DFT results

When Cu diffusion along the coincidence interface of Ru(0001) with Ta-terminated WC-type TaN(0001) (16:13 coincidence cell, rotation angle 13.9°, TaN strained by 2.2% and 2.2%) is calculated with RPBE (remark: the same calculation in r2SCAN missed its lab check; an idealized interface; metastable, as the host can rebuild around the defect), the energy of the Cu–vacancy pair on the Ru lattice sites above the Cu ground-state configuration there is 1.38 eV.